{"formula": "NaS4TaTi", "sg": "P2/m, No. 10", "xc": "r²SCAN", "formation energy per atom [eV/atom]": -1.42}
{"formula": "Bi2O6PdZn", "sg": "P2_1/c, No. 14", "xc": "PBEsol", "formation energy per atom [eV/atom]": -1.07}
{"formula": "KNb3Sb5", "sg": "P6/mmm, No. 191", "xc": "r²SCAN", "formation energy per atom [eV/atom]": -0.33}
{"formula": "LiNiN", "sg": "P-6m2", "xc": "PBEsol", "formation energy per atom [eV/atom]": -0.06}
{"formula": "Al2OsRu", "sg": "Fm-3m, No. 225", "xc": "r²SCAN", "formation energy per atom [eV/atom]": -0.58}
{"formula": "Al20CaCr2", "sg": "Fd-3m, No. 227", "xc": "r²SCAN", "formation energy per atom [eV/atom]": -0.11}
{"formula": "P3Te2Zr4", "sg": "R-3m, No. 166", "xc": "PBEsol", "formation energy per atom [eV/atom]": -1.29}
{"formula": "CuZr3", "sg": "P4/mmm, No. 123", "xc": "LDA", "formation energy per atom [eV/atom]": -0.08}